{"formula": "tungsten rhenium oxide (WReO6)", "sg": "P4/mmm, #123", "case": "(110) plane strained biaxially by +3%, remaining dimensions unchanged", "xc": "PET-MAD-S 1.6 (machine-learned potential)", "energy relative to the unstrained cell [meV/atom]": 38.62, "mean in-plane stress, positive in tension [GPa]": 14.53}
{"formula": "ZnCdW2O8", "sg": "P2", "case": "+1.6% uniaxial strain along [100], other dimensions held", "xc": "SevenNet-l3i5 (machine-learned potential)", "energy relative to the unstrained cell [meV/atom]": 1.638, "uniaxial stress, positive in tension [GPa]": 2.600}
{"formula": "Cd3AlGaSnO8", "sg": "Cm, #8", "case": "under biaxial strain of +2% in the (010) plane", "xc": "PET-OMAD-S+D3(BJ) (machine-learned potential)", "energy relative to the unstrained cell [meV/atom]": 7.256, "mean in-plane stress, positive in tension [GPa]": 4.771}
{"formula": "HfSnO4", "sg": "Cmmm", "case": "+2.4% uniaxial strain along [100]", "xc": "optB88-vdW", "energy relative to the unstrained cell [meV/atom]": 6.844, "uniaxial stress, positive in tension [GPa]": 7.097}
{"formula": "rhombohedral tetraaluminium tricarbide", "case": "under biaxial strain of -1.5% in the (0001) plane", "xc": "PET-OMAD-S (machine-learned potential)", "energy relative to the unstrained cell [meV/atom]": 7.100, "mean in-plane stress, positive in tension [GPa]": -6.785}
{"formula": "indium gallium aluminum nitride (In2GaAl3N6)", "sg": "Cm, #8", "case": "uniaxial ε_[100] = +2.4%, ε⊥ = 0", "xc": "PET-MAD-S 1.6+D3(BJ) (machine-learned potential)", "energy relative to the unstrained cell [meV/atom]": 6.805, "uniaxial stress, positive in tension [GPa]": 7.399}
{"formula": "CuPt-type In0.5Ga0.5As", "case": "under biaxial strain of -0.5% in the (0001) plane", "xc": "PET-OMAD-S (machine-learned potential)", "energy relative to the unstrained cell [meV/atom]": 0.525, "mean in-plane stress, positive in tension [GPa]": -0.634}
{"formula": "Ni-Cu-Sn compound Ni3Cu3Sn2", "sg": "Pm, #6", "case": "uniaxial ε_[100] = +2%, ε⊥ = 0", "xc": "PET-MAD-S 1.6 (machine-learned potential)", "energy relative to the unstrained cell [meV/atom]": 2.681, "uniaxial stress, positive in tension [GPa]": 3.193}